Calculated properties

Calculations on the reaction Hf* + F* + Hacnac(g) → Hf(acnac)* + HF(g) (acnac = 4-iminopent-2-en-2-olate) at a top Hf atom (originally bonded to 6 F; already out on the surface, 6.3 Å from its lattice site) on fluorinated m-HfO2(-111) with 18.3 F/nm² (in a rebuilt form of the surface, 1.31 nm² cell) with RPBE//r²SCAN+rVV10 (remark: not checked against measurements; the surface has many rebuilt forms, and lower ones may exist; the surface is metastable, as it has a lower form) yield a reaction energy of the ligand's uptake of 0.92 eV.